Simulation summary

compound & symmetry & system & theory & remark & result \\
\hline
cyclo-C(CH$_{3}$)CH$_{2}$CH$_{2}$CHCH adsorbed on the Hf/N-terminated HfN(100) surface & - & - & rev-vdW-DF2 & - & closest C(ads)–Hf(surf) contact 2.41 Å; longest carbon-carbon bond length in the adsorbate 1.56 Å \\
decomposition of adsorbed Ru(PF$_{3}$)$_{4}$ to adsorbed Ru(PF$_{3}$)$_{3}$ and adsorbed PF$_{3}$ on Al/Ru-terminated RuAl(110) & - & - & harmonic transition-state theory on optB88-vdW//rev-vdW-DF2 & the same calculation in rev-vdW-DF2 missed its lab check on barriers & log10(k$_{f}$/s⁻¹) at 200 °C 8.4; log10(k$_{f}$/s⁻¹) at 300 °C 9.2; log10(k$_{f}$/s⁻¹) at 400 °C 9.7; log10 of the site-normalized backward rate constant in s⁻¹ at unit coverages, 300 °C 0.3 \\
gas-phase formation of AlH$_{2}$Cl and BH$_{2}$Cl from AlHCl$_{2}$ and BH$_{3}$ via ligand exchange & - & - & ωB97X-D3(BJ) & - & ΔS$_{r}$(T = 298 K, P = 1 bar) 10.8 J/(mol K); zero-point energy correction to the reaction enthalpy -1.2 kJ mol⁻¹ \\
gaseous ZrF4(AsH3) & - & name: (arsine)tetrafluorozirconium & r2SCAN-D4//ωB97X-D3(BJ) & not checked against measurements; another form is lower in this method & AEA to a weakly bound anionic complex of fragments 0.48 eV; VDE of the anion (dissociated into weakly bound fragments) 2.03 eV \\
Mo & Im-3m & Al-H pair (Al on Mo's site and interstitial H), 108-site supercell, 2.83 Å apart, sharing 2 host neighbours, H beside 4 Mo & r²SCAN & not checked against measurements & binding energy (positive for attraction) 0.103 eV \\
the reaction SiBr3Cl* → SiBr3* + Cl* on Mo/Si-terminated tetragonal MoSi2(110) & - & - & r2SCAN+rVV10//rev-vdW-DF2 & not checked against measurements & energy change of the surface reaction, each species adsorbed on its own -0.43 eV \\
Co & Fm$\bar{3}$m, #225 & H_i-O_i defect pair, 108-site supercell, pair separation 3.56 Å, 1 common host neighbor, H coordinated by 6 Co and O by 6 Co & r²SCAN & - & atomic magnetic moment of hydrogen 0.02 μB; atomic magnetic moment of oxygen 0.16 μB \\
substitutional F at the O site in low-density amorphous InGaZnO$_{4}$ (ρ = 4.75 g/cm³) & - & O site, original bond lengths Ga–O 1.88 Å, In–O 2.10 and 2.22 Å, Zn–O 2.47 Å, E$_{F}$ at the CBM, referenced to ½F$_{2}$ and ½O$_{2}$ & r²SCAN & a learned potential made the glass; not checked against measurements; one site in one model; may include the glass's own relaxation; includes a lasting rearrangement of the glass & formation energy at charge -1 -0.19 eV \\
silanol-terminated SiO$_{2}$ (α-cristobalite, (101) face) with 4.9 single ≡Si–OH sites per nm² & - & surface O atom (bonded to Si, and to Ti of the adsorbate; 0.3 Å below the adsorbate-free surface's top heavy atom) beside the adsorbed product of the step O-Ti(C5H5)(NMe2)2* + O3 → O-Ti(NMe2)2(C5H5O3)* (earlier: TiCp(NMe2)3 binds at O-H and loses NMe2 as HNMe2), areal coverage of 0.61 per square nanometer & r2SCAN+rVV10 & the product may have lower forms & d_O-Si 1.61 Å; surface–adsorbate O–Ti bond length 1.84 Å \\
H diffusion along the coincidence interface of Mo(110) with bcc Ta(110) & - & matched at 9:8 surface cells, rotated by 19.5°, Ta strained by 1.1% and 1.1% & GGA-PBEsol & the same calculation in r2SCAN missed its lab check; an idealized interface; the defect probably lies lower away from the interface; an atom of the conductor has entered the other material & energy of the H interstitial relative to the lowest-energy H configuration there 0.00 eV \\
interstitial H near the interface of amorphous Al2O3 on ZnO(11-20) & - & 1.8 Å from interface 1 in a-Al$_{2}$O$_{3}$, bonded to 1 O for q = +1 and to 1 Al for q = -1 & HSE & one site in one model; a metastable level; this method missed its lab check & thermodynamic charge transition level ε(0/-1) referenced to the ZnO valence band maximum 1.70 eV; E$_{CBM}$(ZnO) − ε(0/-1) 0.82 eV; 0/-1 trap level above the valence band edge of amorphous Al$_{2}$O$_{3}$ 1.55 eV; CTL (0/-1) depth below the a-Al$_{2}$O$_{3}$ CBM 3.89 eV \\
NH$_{2}$/H-terminated AlN(10$\bar{1}$0), with one NH$_{2}$ per surface Al and one H per surface N & - & reaction N-AlMe(OiPr)* + NH2 → N-Al(NH2)(OiPr)* + Me (ligand's substitution by a radical; following N-H* + AlMe2(OiPr) → N-AlMe(OiPr)* + CH4; the grafted Al is bonded to one N and one NH2 of the surface), A = 0.93 nm² per surface cell & r2SCAN+rVV10 & not checked against measurements & E$_{a}$ from the adsorbed state 1.18 eV; saddle-point energy relative to the separated reactants 0.77 eV; E$_{b}$,rev referenced to the adsorbed products 2.24 eV \\
gas-phase formation of Mo(SiCl$_{3}$)F$_{4}$ and HF from MoF$_{5}$ and SiHCl$_{3}$ by silylation & - & - & ωB97X-D3(BJ) & - & Mo-Si bond length in the first product (bond formed by the reaction) 2.50 Å; Mo–Si Mayer bond order in the first product (new bond) 0.95; charge on Mo in the first product from Hirshfeld population analysis 0.84 e; r(H–F) for the bond formed in the second product 0.93 Å; H-F Mayer BO (bond formed, product 2) 0.97 \\
AlMo$_{3}$ & Pm$\bar{3}$n, #223 & niobium impurity atoms dissolved, chemical potentials bounded by the elemental phases or spontaneous vacancy formation, competing compounds not considered & RPBE on r2SCAN geometries & the same calculation in r2SCAN missed its lab check; this route is in doubt & equilibrium activation energy for diffusion by the Mo vacancy mechanism, relative to its most stable site (Mo-rich limit) 6.26 eV; equilibrium activation energy Q for diffusion via Mo vacancies in the Al-rich limit, measured from its lowest-energy site 5.96 eV \\
the reaction SiH3Cl* → SiH3* + Cl* on Si-terminated TaSi2(10-12) precovered with 9.2 Cl per nm² & - & 1.53 nm² cell & rev-vdW-DF2 & this method missed its lab check on clean surfaces' barriers; the layer has a lower arrangement that the search missed; the barrier may be too high, as the path starts above the reactants' lowest state; the surface itself rearranges; counts from the reactant's rearranged layer; the top may be too high, as its layer is in a higher form than the reactant's; may include a further rebuilding of the surface; the layer is metastable; it binds differently on the clean surface & coverage-induced shift of the transition-state energy from its clean-surface value, both relative to the gas phase 3.30 eV \\
amorphous Ga-Zn oxide (Ga:Zn = 1:1) & - & Ga atom (bonded to 4 O; 3.67 Å from the defect) at an O vacancy (charge 0; the missing O was bonded to 1 Ga and 2 Zn; nearest metals Ga at 1.4 Å, Zn at 1.5 Å, Zn at 1.8 Å, Ga at 3.3 Å and Ga at 3.4 Å) & r²SCAN & such values missed their lab check; a learned potential made the glass & ⁷¹Ga quadrupole coupling constant (C_Q) -12.7 MHz; electric-field-gradient (EFG) asymmetry η 0.30 \\
monoclinic ZrO$_{2}$ & P2$_{1}$/c, #14 & vacancy-aluminum pair (V$_{O}$–Al$_{Zr}$), charge 0, spin 1/2, on the O site with 3 Zr at a mean 2.09 Å, about C1 symmetry, nucleus: Zr with 7 O at 2.07 to 2.29 Å, 3.4 Å from the atom with the most spin & r2SCAN on HSE06 geometries & - & net spin within the atom's Voronoi cell 0.009 electrons \\
gas-phase dissociative ionization e⁻ + V(NMe2)3 → V(NMe2)2 + NMe2⁺ (rearranged) + 2 e⁻ & - & - & B2GP-PLYP-D3(BJ)//ωB97X-D3(BJ) & not checked against measurements & thermochemical threshold E$_{th}$(0 K) 8.92 eV \\
rutile TiO$_{2}$ codoped with 2 In_Ti and 1 Mo_Ti per 16 f.u. & - & lowest-energy config. found, stress σ = 0, s.g. P1 & r2SCAN+rVV10 & not checked against measurements; the rutile cell can't hold a distortion that may lower it & average distance from Ti to its bonded neighbors 1.946 Å; shortest nearest-neighbour bond length at Ti sites 1.833 Å; Ti-site ECoN 5.7; maximum deviation of titanium from its ideal crystallographic position 0.19 Å; average distance from In to its bonded neighbors 2.127 Å; shortest nearest-neighbour bond length at In sites 2.101 Å \\
NH$_{3}$-assisted H$_{2}$O$_{2}$ oxidation of the Si–H bond in SiH$_{2}$(SiH$_{3}$)-H in water (Si cluster model) & - & +3 explicit H2O, [preassociated etchant] = 1 M, stepwise oxidation & DLPNO-CCSD(T)/CBS//B3LYP-D4 plus ωB97M-V/SMD solvation & this method missed its lab check; the change with temperature is unreliable & per-bond log10 TST rate (rate in s⁻¹) for 1 M preassociated etchant at T = 80 °C -4.0 \\
pre-reactive complex for gas-phase ligand exchange between Ta(C$_{2}$H$_{5}$)(CH$_{3}$)$_{3}$Cl and Zn(C$_{2}$H$_{5}$)$_{2}$ to form Ta(C$_{2}$H$_{5}$)$_{2}$(CH$_{3}$)$_{3}$ and Zn(C$_{2}$H$_{5}$)Cl & - & spin singlet & ωB97X-D3(BJ) & - & Zn-Cl bond distance (bond that forms during the reaction) 2.86 Å; Mayer bond index of the Zn-Cl bond that the reaction creates 0.12 \\
adlayer of vtms on Al/Cu-terminated η2-CuAl(001) (axes b < c < a) & - & 1.48 nm² cell, vtms: vinyltrimethylsilane, SiC5H12 & r2SCAN+rVV10//rev-vdW-DF2 & not checked against measurements & average adsorption energy per adsorbate at a coverage of 0.7 nm⁻² (negative if bound) -1.64 eV; average adsorption energy per adsorbate at a coverage of 1.4 nm⁻² (negative if bound) -1.63 eV; average adsorption energy per adsorbate at a coverage of 2.0 nm⁻² (negative if bound) -1.56 eV; average adsorption energy per adsorbate at a coverage of 2.7 nm⁻² (negative if bound) -1.38 eV \\
otherwise H-covered Si(110) & - & band of the Si-H stretch of SiH bonded to three Si (4 modes per cell) at the reacting site after the step BCl3(g) → BCl2* + Cl* (at two bonded surface atoms (bare Si and bare Si)), 1.3 nm² cell & r2SCAN+rVV10 & not checked against measurements; the product may have lower forms & I$_{IR}$ per cell (E ⊥ surface) 19 km/mol \\
amorphous indium zinc oxide with an atomic In:Zn ratio of 1:5 & - & In atom (bonded to 4 O and 1 H; to 5 O without the defect; 1.89 Å from the defect) at an O vacancy with one H 2.6 Å away (charge +1; as H on metal; the missing O was bonded to 1 In and 3 Zn; the metals nearest to the vacant site are Zn at 2.4 Å, Zn at 2.6 Å, Zn at 2.7 Å, In at 2.9 Å and Zn at 3.1 Å) & r²SCAN & not checked against measurements; a learned potential made the glass; includes a lasting rearrangement of the glass; without the cell's charged background, about 0.2 eV higher per unit of positive charge; with the core hole its sign may differ & initial-state In 1s core-level binding energy shift relative to the In average in the defect-free film 0.26 eV; initial-state chemical shift of the In 1s XPS binding energy from the same atom's defect-free value 0.20 eV \\